Computed values

r2SCAN meta-GGA gives Ba$_{4}$ClFN$_{4}$ in No. 5 a density of states within about 0.4 eV of the Fermi level of 0.376 states/eV per atom and an energy of mixing from Ba2N2F and Ba2N2Cl in the C2/c structure of 23.30 meV/atom.
r2SCAN meta-GGA predicts that Ge$_{3}$Hf$_{4}$Ni$_{4}$Si$_{5}$ in No. 8 has a density of states within about 0.4 eV of the Fermi level of 0.247 states/eV per atom, a highest zone-centre vibration of the computed cell of 514.3 cm⁻¹ and an energy of mixing from HfNiSi2 and HfNiGe2 in the Cmcm structure of 16.59 meV/atom.
HISS gives an Au$_{2}$HfPd(001) slab in No. 59 (film thickness 15.0 Å) a work function of 4.5 eV.
GGA-PBEsol predicts that Cu substituting for Ni (site 2 of 4) in Pt3PdNi4 in P4mm (6.25% Cu) has a lattice constant a of 2.689 Å, a lattice constant c of 14.17 Å, a mean distance from the doped site to its 12 nearest neighbours of 2.641 Å and a change in volume per atom of 0.221 %.
MACE-MPA-0+D3(BJ) (machine-learned potential) gives ZrSnS4 in P21/m an energy of formation of -1.1 eV/atom.
r2SCAN meta-GGA gives GaRhZr$_{4}$ in No. 97 a lattice constant a of 6.682 Å and a lattice constant c of 5.351 Å.
GGA-PBEsol gives a neutral Si-on-N antisite (site 1 of 2) in Hf4SiN3 in P63/mmc (64-atom cell) a density of states within about 0.4 eV of the Fermi level of 0.330 states/eV per atom.
PET-OMAD-S (machine-learned potential) predicts that a Hg$_{3}$Se$_{2}$Te$_{3}$Zn$_{2}$(010) slab in No. 8 (film thickness 6.5 Å) has a surface energy of 0.2 J/m2.
r2SCAN meta-GGA gives an AuNbRh(100) slab in No. 107 (film thickness 8.4 Å) a density of states within about 0.2 eV of the Fermi level of 0.790 states/eV per atom.
M11 predicts that HfO$_{4}$Si in No. 141 has a computed widest gap near the Fermi level of 13.04 eV and a computed gap between filled and empty levels of 13.04 eV. When HfO4Si (amorphous) is measured, the band gap is 6.0 eV.
GGA-PBEsol predicts that PbSiGe2 in Amm2 has a density of states within about 0.4 eV of the Fermi level of 0.123 states/eV per atom.
GGA-PBEsol predicts that the (010) surface of K2CuNbSe4 in Fddd (10.0 Å film) has an electron affinity of 3.7 eV.